Calculated properties

The (0001) face of Li16Ta2ON8 in R-3, No. 148 (terminated by 3 Li, with 3 N beneath, from the bulk band edges) was studied in r2SCAN meta-GGA, where its conduction band minimum below the vacuum level equals -0.4 eV.
Within r2SCAN+rVV10, the (001) face of FeS6F2 in P-1, No. 2 (F-terminated, with Fe beneath, from the bulk band edges) is found to have a conduction band minimum below the vacuum level of 4.2 eV.
The (130) face of Sr4SnSe5 in I4, No. 79 (Sr4SnSe5-terminated, with Sr4SnSe5 beneath, from the bulk band edges) was studied in r2SCAN+rVV10, where its conduction band minimum below the vacuum level equals 2.1 eV.
The (010) surface of KBiO2 in C2/c (ending in K over Bi, from the bulk band edges) was studied in r2SCAN meta-GGA, where its conduction band minimum below the vacuum level equals 1.8 eV.